DFT results

[revTPSS] Al5 Co2 (No. 194), Pt_Co (12-fold site), 1 in 8 (remark: doubtful: it includes the strain energy of another functional's geometry): energy of substitution = -0.76 eV
[SevenNet-0 (machine-learned potential)] Cl2 O5 Sb4 (No. 14), F_Cl, 1 in 8: energy of substitution = -1.66 eV
[r2SCAN+SOC] Al2 C2 Nb3 W1 (No. 156), B_C (next to 6 Nb), 1 in 8 (remark: doubtful: it includes the strain energy of another functional's geometry): energy of substitution = 0.38 eV
[rVV10] 2H-tungsten disulfide, Lu_W, 1 in 8: energy of substitution = 0.58 eV
[PBEsol] monoclinic H2CdO2, Zn_Cd, 1 in 6: energy of substitution = -0.44 eV
[AM05] La2YAlO6 (R-3), Lu substituting for Y, 1 in 4 (remark: doubtful: it includes the strain energy of another functional's geometry): energy of substitution = -0.14 eV
[MS-B86bl] Nb5 Se4 (No. 87), Zr_Nb (12-fold site), 1 in 15 (remark: doubtful: it includes the strain energy of another functional's geometry): energy of substitution = -0.29 eV
[SCAN] S3 Te1 W2 (No. 156), P_S (site 2 of 6), 1 in 18 (remark: doubtful: it includes the strain energy of another functional's geometry): energy of substitution = 1.52 eV
[HSE06] Cu2O (Pn-3m), Na substituting for Cu, 1 in 16: energy of substitution = -1.17 eV
[vdW-DF-cx] Au1 Mg1 Zn2 (No. 139), Al_Zn, 1 in 16 (remark: doubtful: it includes the strain energy of another functional's geometry): energy of substitution = 0.32 eV
[PBEsol] Al1 Co2 Ta1 (No. 225), Ca_Ta, 1 in 8: energy of substitution = 1.48 eV
[PBEsol] Ag2 Ge1 Hg1 S1 Te3 (No. 8), Se_S, 1 in 4: energy of substitution = 0.10 eV
[HSE06] Al1 Au2 Ba1 Ga1 (No. 67), Cd_Au (4-fold site), 1 in 12: energy of substitution = 0.83 eV
[MACE-MPA-0 (machine-learned potential)] As4 Ca1 Y2 Zr1 (No. 10), Na_Ca, 1 in 4: energy of substitution = 2.33 eV
[LDA] CdI2-type silicon disulfide, Mo_Si, 1 in 9 (remark: doubtful: it includes the strain energy of another functional's geometry): energy of substitution = 1.23 eV
[LDA] IrO2 (iridium oxide) (No. 136), Pb_Ir, 1 in 8 (remark: doubtful: it includes the strain energy of another functional's geometry): energy of substitution = 0.90 eV
[PET-OMat-S (machine-learned potential)] P4 Si1 Sn1 Zn2 (No. 82), Pb_Si, 1 in 5: energy of substitution = 1.46 eV
[r²SCAN] Ga2 Ge1 Rh2 (No. 164), Si_Ga, 1 in 12: energy of substitution = -0.04 eV
[PET-OMat-S (machine-learned potential)] As1 Sn1 Te3, Pb_As in a sheet, 1 in 7: energy of substitution = -0.53 eV
[r²SCAN] Rb1 Te1 (No. 55), Ba_Rb, 1 in 16: energy of substitution = -0.72 eV
[BEEF-vdW] In2 Se6 Zn3 (No. 146), Br_Se (site 1 of 4), 1 in 18: energy of substitution = 0.60 eV
[HSE06] Fe2Si (diiron silicide) (No. 164), Ru_Fe (next to 8 Fe), 1 in 24 (remark: doubtful: it includes the strain energy of another functional's geometry): energy of substitution = 0.00 eV
[r2SCAN+rVV10+SOC] Bi8 La4 Ni3 (No. 115), Pb_Bi (site 2 of 4), 1 in 16 (remark: doubtful: it includes the strain energy of another functional's geometry): energy of substitution = 0.36 eV
[MACE-MPA-0 (machine-learned potential)] Y3Ag2Al (P4/mmm), Zn substituting for Ag, 1 in 8: energy of substitution = -0.03 eV